compound & space group & system & measured & method & remark & result \\
\hline
NiGa$_{2}$ & #225 & (331) facet, spin polarization neglected & - & r²SCAN & - & E$_{vac}$ − E$_{F}$ 4.58 eV \\
ZnAl4 & R-3m & (0001) surface & - & r²SCAN & - & surface energy γ 0.78 J/m2 \\
Y$_{3}$IrO$_{6}$ & #148 & (0001) facet & - & r2SCAN+rVV10 & - & surface energy γ 1.48 J/m2 \\
YIrW$_{3}$Se$_{12}$ & #149 & - & - & HSE06+D3 & - & theoretical smallest direct band-gap energy E$_{g}$,dir 1.53 eV; theoretical band-gap energy (incl. SOC) 1.33 eV; calculated density 4.74 g/cm3; energy above the convex hull of competing phases 448 meV atom⁻¹ \\
BiSbTe & Pnma & - & - & r2SCAN+rVV10 & - & atomic volume 33.1 Å^3/atom \\
NaCl-type barium oxide & - & - & formation enthalpy = -553.5 kJ/mol (NaCl type, 298 K) & r2SCAN0 & - & formation energy per atom -2.75 eV per atom \\
LaInN$_{2}$ & #61 & - & - & HSE06 & - & atomic volume 16.5 Å^3/atom \\
Y9Co8Al7 & Pm & (10-2) surface & - & r²SCAN & - & surface energy γ 1.21 J/m2 \\
Ir$_{9}$O & #11 & - & - & r²SCAN & - & net spin moment 0.00 μB/atom \\
Ho$_{2}$ScHfRe$_{6}$Ir$_{2}$ & #156 & (01$\bar{1}$2) facet & - & r²SCAN & - & surface energy γ 2.61 J/m2 \\
SrAg$_{3}$Ru$_{4}$O$_{12}$ & #12 & - & - & r²SCAN & - & calculated density 6.13 g/cm3; energy above the convex hull of competing phases 7 meV atom⁻¹; cohesive energy E$_{c}$ 4.63 eV per atom; Fermi-level density of states 0.29 per eV per atom \\
CsMg$_{2}$BiTe & #62 & - & - & HSE06+D3 & - & theoretical smallest direct band-gap energy E$_{g}$,dir 1.51 eV; theoretical band-gap energy (incl. SOC) 1.14 eV; calculated density 5.27 g/cm3; energy above the convex hull of competing phases 62 meV atom⁻¹ \\
MgIn$_{3}$As$_{3}$Te & #160 & - & - & r2SCAN+rVV10 & - & shear elastic modulus 23 GPa; elastic modulus 61 GPa \\
Ti2TaSn2C2 & R-3m & - & - & r²SCAN & - & shear elastic modulus 79.8 GPa; elastic modulus 202 GPa \\
KLiAgSbSe$_{4}$ & #82 & - & - & HSE06 & - & theoretical smallest direct band-gap energy E$_{g}$,dir 1.56 eV \\
ThSn$_{2}$O$_{4}$ & #139 & - & - & r2SCAN+rVV10 & - & bulk modulus K 65 GPa \\
rhenium diboride & #166 & - & - & r²SCAN & - & formation energy per atom -0.38 eV per atom \\
Bi2O3 & Cmcm & - & Bi2O3 (α (bismite), P21/c): formation enthalpy = -573.9 kJ/mol (298 K) & HSE06 & - & formation energy per atom -1.09 eV per atom \\
Rh3SnGe2 & P6/mmm & (0001) surface & - & LDA & - & surface energy γ 1.55 J/m2 \\
YNb$_{3}$O$_{6}$ & #182 & H$_{\mathrm{i}}$ defect & - & the study of a defect (r2SCAN, against HSE06's band edges) & - & defect formation energy E$_{f}$ (E$_{F}$ at midgap, most favorable chemical potentials) 2.61 eV \\
CoMn$_{2}$O$_{6}$ & #162 & - & - & r2SCAN+U+rVV10 & - & calculated density 4.75 g/cm3; energy above the convex hull of competing phases 124 meV atom⁻¹ \\
Sb$_{3}$Te$_{2}$S$_{2}$ & #12 & (10$\bar{1}$) facet & - & r2SCAN+rVV10 & - & surface energy γ 0.14 J/m2 \\
La$_{5}$NSe$_{4}$ & #87 & (001) facet & - & r²SCAN & on (001), with the saddle 0.37 eV below the gas & r2SCAN activation energy for NH$_{3}$ dissociation from the gas phase 0.00 eV \\
Ba$_{2}$ZnTeF$_{4}$ & #6 & element: F & - & r²SCAN & - & mean initial-state estimate of the F 1s binding energy, less its reference crystal's 3.60 eV \\
Sr$_{2}$Ni$_{2}$ScO$_{4}$Cl$_{2}$F & #63 & - & - & r2SCAN+rVV10 & - & maximum local magnetic moment 1.59 Bohr magnetons; magnetization 0.00 T; energy of the lowest non-ferromagnetic order relative to the ferromagnetic state -117 meV per magnetic atom \\
NaSrGaTeO$_{6}$ & #82 & - & - & r²SCAN & - & calculated density 5.83 g/cm3; energy above the convex hull of competing phases 50 meV atom⁻¹; cohesive energy E$_{c}$ 4.47 eV per atom \\
Cd2OSe & I-42d & (103) surface & - & r²SCAN & - & surface energy γ 0.59 J/m2 \\
Cd$_{4}$(SH)S$_{3}$Cl & #11 & - & - & r2SCAN+rVV10 & - & atomic volume 23.7 Å^3/atom \\
Ta$_{6}$In$_{3}$C$_{4}$ & #160 & (0001) facet & - & r²SCAN & - & surface energy γ 1.12 J/m2 \\
HfAuIn & F-43m & interstitial H & - & PBEsol & - & ΔV on adding one H atom 2.3 Å^3; change in total magnetic moment of the cell on adding one H atom 0.00 Bohr magnetons \\
CaPt$_{12}$Zn$_{3}$ & #229 & (321) facet & - & r²SCAN & - & surface energy γ 1.74 J/m2 \\
La$_{6}$Rh$_{5}$ & #162 & elements: metals & - & r²SCAN & another defect is cheaper & lowest E$_{f}$ (antisite pair) 5.62 eV \\